DFT results

## bilayer of GaSe-type GaInS2 (S-In-Ga-S from the bottom) on HfSe2 in AbC BccB stacking, atomic planes listed from the bottom, A/B/C for anions, layers strained to share one in-plane unit cell
optB86b-vdW results
remark: not checked against measurements
change in electrostatic potential from the bottom vacuum to the top vacuum: 289.8 mV
interlayer shear mode frequency in the rigid-layer approximation: 11.4 cm^-1
interlayer breathing mode of rigid layers: 28.0 cm^-1

## bilayer of H-MoSTe (S-Mo-Te from the bottom) in AbA AcA stacking, stacking order: bottom → top, anions: uppercase
HSE06-D3(BJ) on r2SCAN+rVV10 geometries results
remark: not checked against measurements; rough, as the gap is nearly or fully closed
change in electrostatic potential from the bottom vacuum to the top vacuum: 3030.0 mV

## parallel bilayer GaSe with AbbA BccB stacking, under -4% biaxial strain, stacking listed bottom to top, anions in uppercase
optB86b-vdW results
remark: not checked against measurements
change in electrostatic potential from the bottom vacuum to the top vacuum: -20.4 mV
interlayer shear mode frequency in the rigid-layer approximation: 12.1 cm^-1
interlayer breathing mode of rigid layers: 24.1 cm^-1
interlayer electrostatic potential difference (top minus bottom, averaged over each layer's atoms): -20.3 mV